DFT results

Formula	Symmetry	Case	Theory	Remark	Adsorption energy per H atom (against ½ H2, negative if bound, without zero-point energy) [eV]
Mo	Im3̄m	freestanding 1.18 nm thick membrane with (111) surface orientation, made, 13 atomic layers, with 5.8 H atoms/nm² adsorbed in an ordered layer on the top face	RPBE on rescaled r²SCAN geometries	not checked against measurements	-0.48
Pt	Fm3̄m	freestanding 1.13 nm thick membrane with (111) surface orientation, made, 5 atomic layers, with 7.5 H atoms/nm² adsorbed in an ordered layer on the top face	PBEsol	not checked against measurements	-0.65